## cubic HgIn2O4 in No. 227
r2SCAN+rVV10 results
bulk elastic modulus: 147 GPa

## D022 MoNi3
DFT-r2SCAN results
bulk elastic modulus: 256 GPa

## cubic Cs6AuBiF2 in No. 225
DFT-r2SCAN results
bulk elastic modulus: 15 GPa

## Gd3PbC in Pm-3m
DFT-r2SCAN results
bulk elastic modulus: 78 GPa

## hexagonal MoCoB in No. 189
DFT-r2SCAN results
bulk elastic modulus: 300 GPa

## Mg2NbNiB4 in R-3m
DFT-r2SCAN results
bulk elastic modulus: 151 GPa

## cubic Rb2LiDyBr6 in No. 225
DFT-PBE results
bulk elastic modulus: 17 GPa

## orthorhombic ErScIr4Si4 in No. 51
DFT-PBE results
bulk elastic modulus: 186 GPa

## TlVMo3S8 in P63/mmc
r2SCAN+rVV10 results
bulk elastic modulus: 45 GPa

## corundum-type Ti2O3 in R-3c, no spin
r2SCAN+U results
bulk elastic modulus: 215 GPa
lab value: Ti2O3 (R-3c): bulk modulus = 207.6 GPa (adiabatic)

## half-Heusler MgCuBi in No. 216
DFT-PBE results
bulk elastic modulus: 57 GPa

## tetragonal KF3 in No. 140
r2SCAN+rVV10 results
bulk elastic modulus: 30 GPa

## Rb2VOCl4 in P4mm
r2SCAN+U results
bulk elastic modulus: 14 GPa

## rhombohedral RbNi4Si2 in No. 166, NM calculation
DFT-r2SCAN results
bulk elastic modulus: 79 GPa

## Li6NiCl8 in Fm-3m
r2SCAN+U results
bulk elastic modulus: 31 GPa

## rhombohedral CdPdCl6 in No. 148
r2SCAN+rVV10 results
bulk elastic modulus: 40 GPa

## orthorhombic CsSnIO6 in No. 74
DFT-r2SCAN results
bulk elastic modulus: 107 GPa

## RhPtSi in Pnma
DFT-r2SCAN results
bulk elastic modulus: 217 GPa

## tetragonal La2Mo5N9 in No. 123
DFT-r2SCAN results
bulk elastic modulus: 250 GPa

## GdTiSbO6 in P312
DFT-r2SCAN results
bulk elastic modulus: 158 GPa

## monoclinic Mn3FeO7(OH) in No. 8
DFT-r2SCAN results
bulk elastic modulus: 204 GPa

## monoclinic Pb2TaMoO6 in No. 12
r2SCAN+U results
bulk elastic modulus: 175 GPa

## CoIr in P4/mmm
DFT-r2SCAN results
bulk elastic modulus: 261 GPa

## alpha-La3Al11
DFT-PBE results
bulk elastic modulus: 70 GPa